Calculated properties

[LAK on r2SCAN geometries] amorphous In-Ga-Zn oxide (In:Ga:Zn = 10:1:1), O atom (bonded to 3 In and 1 Ga; 3.84 Å from the defect) at interstitial H (charge -1; as a hydroxyl; nearest metals In at 2.7 Å, In at 2.8 Å, In at 2.8 Å, In at 3.0 Å and In at 3.0 Å) (remark: such values missed their lab check; a learned potential made the glass; metals trap two of the electrons, and in HSE06 such forms are almost never as stable as charge +1; includes a lasting rearrangement of the glass): quadrupole coupling C_Q of ¹⁷O = 2.80 MHz
[HISS] a-InGaZnO (In:Ga:Zn = 2:1:1) with one O atom replaced by Cl, at an O position whose bonds measured 1.83 and 1.84 Å to Ga and 2.03 Å to Zn before the defect was introduced (remark: a learned potential made the glass; not checked against measurements; one site in one model): Fermi level, counted upwards from the conduction band minimum, at which the ion takes two electrons and parts into a neutral O vacancy and a distant ion (charge +1) = -0.02 eV
[LAK on r2SCAN geometries] amorphous GaZnO_x (Ga/Zn = 2/1), O atom (bonded to 2 Ga and 1 Zn; 2.62 Å from the defect) at an O vacancy holding one H (charge -1; as H on metal; the missing O was bonded to 2 Ga and 1 Zn; nearest metals Ga at 1.4 Å, Zn at 1.8 Å, Ga at 2.2 Å, Ga at 3.1 Å and Ga at 3.2 Å) (remark: such values missed their lab check; a learned potential made the glass; metals trap two of the electrons): quadrupole coupling C_Q of ¹⁷O = 4.01 MHz
[HSE06] tetragonal germania, Al at the Ge position neighboring Ga at the Ge position, charge -1, spin 1/2, about Cs symmetry, nucleus: O with 3 Ge at 1.89 to 1.90 Å, 2.64 Å from the atom with the most spin, mean of 2 alike: net p spin on the atom (in its PAW sphere) = 0.022 electrons
[a mean-field microkinetic model on RPBE//rev-vdW-DF2 (worse than guessing on published processes)] thermal ALD of ZrSi2 on Si-terminated ZrSi2(021) (axes c < a < b) from Zr(N(CH3)2)4, then SiHCl3, then H2, doses: 10 Pa for 2 s then 100 Pa for 10 s then 100 Pa for 10 s, with 5 s purges (remark: this model missed its lab check; growth from the precursor alone may be false; the model has no sink for the precursor's carbon, so any that stays limits growth; saturation is unsure, as dense layers rebuild the surface; no growth of ZrSi2; that may be false, as this functional puts deposition too far uphill): net Si growth per cycle (400 °C) = 0.00 atoms/nm², net Zr growth per cycle (400 °C) = 0.00 atoms/nm²
[RPBE on r2SCAN geometries] initially bare W(110) after adding 14.2 O per nm², one impact of a neutral 15 eV Ar atom, at normal incidence, aiming point 0.1 Å from the highest-lying atom (O), impact line 0.11 Å from O 1.2 Å higher than the top and 1.60 Å from W at the top, slab temperature 0 K, at the maximum of the force on the projectile (remark: not checked against measurements; one trajectory, not a mean): potential energy (relative to the slab at rest and the projectile far away) = 8.20 eV
[r2SCAN with HSE06 band edges] cubic ordered Ga0.75Al0.25P (P-43m, cubic), Y at the Al position, atomically ordered alloy, growth limit most favourable to defect formation, yttrium and aluminum chemical potentials of -2.7 and -0.44 eV, respectively, measured from the elements (remark: not checked against measurements): formation energy with Fermi level at valence band top (charge 0) = 2.57 eV, formation energy with Fermi level in mid gap = 2.57 eV
[rev-vdW-DF2] TiCl4* on Al-terminated Al3Ti(110) precovered by C2H5* at 5.7 nm⁻², supercell area of 1.4 nm²: work function change on adsorption = 0.41 eV, highest harmonic wavenumber of the adsorbate = 484 cm-1